Calculations on InGaP2(110) contacted by tungsten with r2SCAN meta-GGA yield a specific interface energy γi of 1.56 J/m^2.

With r2SCAN+rVV10, we obtain for F-43m GaN(110) on R-3m Bi2Te3(0001) an ideal work of separation (W_sep) of 0.36 J/m^2, a shortest interatomic distance across the interface of 2.98 Å and a potential step due to the interface dipole of 0.44 eV.

With r2SCAN+rVV10, we obtain for yellow thallium iodide (001) grown on cubic lanthanum phosphide (100) an ideal work of separation (W_sep) of 0.56 J/m^2, a shortest interatomic distance across the interface of 3.05 Å and a potential step due to the interface dipole of 0.53 eV.

With r2SCAN with hybrid band edges, we obtain for Ta0.8La0.2O2.3 on top of 4H-SiC (remark: a learned potential made the glass) a valence-edge offset (barrier for holes) of 2.09 eV.

Calculations on the interface of Si0.875Ge0.03125Sn0.09375 with silicon on Si(110) with HSE06 with spin–orbit coupling yield a conduction band offset (second layer relative to the first layer) of 0.145 eV, a valence band offset (first layer relative to the second layer) of 0.451 eV, a calculated band gap Eg of the first layer of 0.527 eV and a calculated band gap Eg of the second layer of 1.123 eV.

Calculations on orthorhombic Ti9Se2(100) grown on rhombohedral KDyS2(0001) with r2SCAN+rVV10 yield a shortest interatomic distance across the interface of 2.47 Å and a potential step due to the interface dipole of 4.16 eV.

With r2SCAN with HSE06 band edges, we obtain for largely disordered AgNi on zirconia, interfacial oxygen 7 nm⁻² (remark: a learned potential made the glass; doubtful) a hole Schottky barrier of 2.245 eV.

With r2SCAN+rVV10 with HSE06 band edges, we obtain for hexagonal silicon nitride (10-10) on a cubic boron arsenide (110) substrate a valence band offset (film relative to the substrate) of -1.16 eV and a conduction band offset (film relative to the substrate) of 2.88 eV.